First-principles data

At the PET-MAD-S 1.6+D3(BJ) (machine-learned potential) level, Na<sub>2</sub>SrSnO<sub>4</sub> (P-6m2, #187) (ε_[0001] = -1.6%, uniaxial) shows an elastic strain energy of 2.163 meV/atom and a uniaxial stress σ (positive in tension) of -2.933 GPa.
At the PET-OMat-S (machine-learned potential) level, ScTlS<sub>2</sub> (P6<sub>3</sub>/mmc, #194) (+1.2% (10-10) biaxial strain) shows an elastic strain energy of 2.168 meV/atom and an average in-plane stress (tensile positive) of 1.201 GPa.
According to non-SCC DFTB (tight binding), orthorhombic tridymite (silica) (C222<sub>1</sub>, #20) (ε_[100] = -2.4%, uniaxial) has an elastic strain energy of 1.162 meV/atom and a uniaxial stress σ (positive in tension) of -1.125 GPa.
At the PBEsol level, yttrium niobate (YNbO<sub>4</sub>) (I-4m2, #119) (ε_[110] = -1%, uniaxial) shows an elastic strain energy of 0.520 meV/atom and a uniaxial stress σ (positive in tension) of -1.075 GPa.
According to EAM (force field), MgAg<sub>6</sub> (I4/mmm, #139) (+1% [100] uniaxial strain, lateral dimensions fixed) has an elastic strain energy of 0.696 meV/atom and a uniaxial stress σ (positive in tension) of 1.220 GPa.
According to PBEsol, In<sub>5</sub>PAs<sub>4</sub> (R3m, #160) ([11-20], [1-100] shear strain component = +3.38%) has an elastic strain energy of 2.933 meV/atom and a shear stress of 1.022 GPa.
At the PET-OMat-S (machine-learned potential) level, NiZnSn<sub>2</sub> (P-3m1, #164) (-0.5% (11-20) biaxial strain) shows an elastic strain energy of 0.402 meV/atom and an average in-plane stress (tensile positive) of -0.647 GPa.
At the MACE-MPA-0 (machine-learned potential) level, IrRh<sub>2</sub>Sn (I4/mmm, #139) (+3.6% [001] uniaxial strain, lateral dimensions fixed) shows an elastic strain energy of 20.17 meV/atom and a uniaxial stress σ (positive in tension) of 11.10 GPa.